Simulation summary

1. Rb2CO3 (rubidium carbonate) (P2_1/c, no. 14): r2SCAN calculated density 3.56 g cm⁻³, energy above the convex hull of competing phases -289 meV per atom, cohesion energy 4.82 eV/atom [experiment: density 3.468 g/cm³]
2. BaAgIn2Sn (I4mm, no. 107): r2SCAN calculated density 6.92 g cm⁻³, energy above the convex hull of competing phases -26 meV per atom, cohesion energy 3.09 eV/atom, density of states at the Fermi energy 0.23 per eV per atom
3. CoAs2O6 (P-31m, no. 162): r²SCAN+U calculated density 5.66 g cm⁻³, energy above the convex hull of competing phases -58 meV per atom
4. Hf2Ti3Ge3 (P6_3/mcm, no. 193): r2SCAN calculated density 8.44 g cm⁻³, energy above the convex hull of competing phases 166 meV per atom, cohesion energy 5.43 eV/atom, density of states at the Fermi energy 0.54 per eV per atom
5. As2Te2S (P2_1/c, no. 14): r²SCAN+rVV10 calculated density 5.04 g cm⁻³, energy above the convex hull of competing phases 53 meV per atom, cohesion energy 2.84 eV/atom
6. BaIn2P2 (P63/mmc): r²SCAN+rVV10 calculated density 5.14 g cm⁻³, energy above the convex hull of competing phases 6 meV per atom, cohesion energy 3.69 eV/atom
7. Hg3Cd8MnTe12 (P1, no. 1): r²SCAN+rVV10 calculated density 6.22 g cm⁻³, energy above the convex hull of competing phases 7 meV per atom, cohesion energy 2.36 eV/atom
8. Hf2TiSe4 (C2/m, no. 12): r²SCAN+rVV10 calculated density 8.07 g cm⁻³, cohesion energy 5.56 eV/atom, density of states at the Fermi energy 0.345 per eV per atom
9. Nb16Al4C12O (P6_3/mmc, no. 194), spin polarization neglected: r2SCAN calculated density 6.98 g cm⁻³, cohesion energy 7.15 eV/atom, density of states at the Fermi energy 0.27 per eV per atom
10. CaRhIn2 (Pnma, no. 62): r2SCAN calculated density 6.95 g cm⁻³, energy above the convex hull of competing phases -36 meV per atom, cohesion energy 3.71 eV/atom, density of states at the Fermi energy 0.35 per eV per atom
11. HfV2O6 (P42/mnm): r²SCAN+U calculated density 6.49 g cm⁻³, energy above the convex hull of competing phases 51 meV per atom
12. Sr3MgTa2O9 (strontium magnesium tantalate) (P-3m1, no. 164): r2SCAN calculated density 6.84 g cm⁻³, energy above the convex hull of competing phases 10 meV per atom, cohesion energy 6.55 eV/atom
13. ordered Hf0.5Zr2.5N2 (C2/m, no. 12): r2SCAN calculated density 7.93 g cm⁻³, energy above the convex hull of competing phases 52 meV per atom, cohesion energy 6.97 eV/atom, density of states at the Fermi energy 0.46 per eV per atom
14. realgar (arsenic(II) sulfide) (P2_1/c, no. 14): r²SCAN+rVV10 calculated density 3.55 g cm⁻³, energy above the convex hull of competing phases -11 meV per atom, cohesion energy 3.23 eV/atom [experiment: density 3.48 g/cm³ (realgar, mineral specific gravity)]
15. Ni2RhB (Cmcm, no. 63): r2SCAN calculated density 9.54 g cm⁻³, energy above the convex hull of competing phases 16 meV per atom, cohesion energy 5.46 eV/atom, density of states at the Fermi energy 0.84 per eV per atom
16. ordered Hg0.25Zn0.75O (Pm, no. 6): r2SCAN calculated density 7.33 g cm⁻³, energy above the convex hull of competing phases 79 meV per atom, cohesion energy 3.28 eV/atom
17. LiPr2Ir2 (Immm, no. 71): r2SCAN calculated density 10.38 g cm⁻³, energy above the convex hull of competing phases -15 meV per atom, density of states at the Fermi energy 0.52 per eV per atom
18. La5B4N9 (Pbcm, no. 57): r2SCAN calculated density 6.01 g cm⁻³, energy above the convex hull of competing phases 3 meV per atom, cohesion energy 6.43 eV/atom [experiment: La5B4N9 (orthorhombic): density 6 g/cm³ (single crystal, X-ray density)]
19. Y2GeAs (Cmcm, no. 63): r2SCAN calculated density 5.66 g cm⁻³, energy above the convex hull of competing phases 19 meV per atom, cohesion energy 5.13 eV/atom, density of states at the Fermi energy 0.32 per eV per atom
20. Ba3Nb2O7 (I4/mmm, no. 139): r²SCAN+rVV10 calculated density 6.56 g cm⁻³, energy above the convex hull of competing phases -4 meV per atom, cohesion energy 6.49 eV/atom, density of states at the Fermi energy 0.22 per eV per atom
21. Sr6BiAl(BO3)6 (R-3): r2SCAN calculated density 4.68 g cm⁻³, energy above the convex hull of competing phases -11 meV per atom, cohesion energy 6.21 eV/atom
22. La2GaN3 (C2/c, no. 15): r²SCAN+rVV10 calculated density 6.99 g cm⁻³, energy above the convex hull of competing phases -33 meV per atom, cohesion energy 5.65 eV/atom [experiment: La2GaN3 (phase not stated): density 6.97 g/cm³ (167 K, calculated from X-ray cell)]
23. Pd2In (Pnma, no. 62): r2SCAN calculated density 10.97 g cm⁻³, energy above the convex hull of competing phases -10 meV per atom, cohesion energy 4.09 eV/atom, density of states at the Fermi energy 0.40 per eV per atom
24. PrCu4Ga8 (I4/mmm, no. 139): r2SCAN calculated density 7.80 g cm⁻³, energy above the convex hull of competing phases 61 meV per atom, density of states at the Fermi energy 0.30 per eV per atom
25. tetragonal zirconium dioxide: r²SCAN+rVV10 calculated density 6.09 g cm⁻³, energy above the convex hull of competing phases 20 meV per atom, cohesion energy 7.67 eV/atom [experiment: density 6.13 g/cm³ (tetragonal); ZrO2 (phase not stated): cohesive energy 7.7 eV per atom (heat of atomization, solid oxide)]
26. BaCd(SeO3)2 (Pnma): r2SCAN calculated density 5.16 g cm⁻³, energy above the convex hull of competing phases 4 meV per atom, cohesion energy 4.11 eV/atom
27. CrSeCl (Pmmn, no. 59): r²SCAN+rVV10 calculated density 4.31 g cm⁻³, energy above the convex hull of competing phases 21 meV per atom, cohesion energy 3.75 eV/atom
28. Cd32AsTe31 (P-43m), no spin: r²SCAN+rVV10 calculated density 5.76 g cm⁻³, cohesion energy 2.40 eV/atom, density of states at the Fermi energy 0.196 per eV per atom
29. TiGa3 (Pm-3m): r2SCAN calculated density 6.92 g cm⁻³, energy above the convex hull of competing phases 72 meV per atom, cohesion energy 3.63 eV/atom, density of states at the Fermi energy 0.56 per eV per atom
30. Zr2Ta3Si4 (Pnma, no. 62): r2SCAN calculated density 9.36 g cm⁻³, energy above the convex hull of competing phases 13 meV per atom, cohesion energy 6.84 eV/atom, density of states at the Fermi energy 0.34 per eV per atom
31. TlCuHf2Se5 (Cmcm, no. 63): r²SCAN+rVV10 calculated density 7.67 g cm⁻³, energy above the convex hull of competing phases -3 meV per atom, cohesion energy 4.89 eV/atom
32. Ir2ZnAl (P4/mmm, no. 123): r2SCAN calculated density 14.73 g cm⁻³, energy above the convex hull of competing phases -4 meV per atom, cohesion energy 5.51 eV/atom, density of states at the Fermi energy 0.21 per eV per atom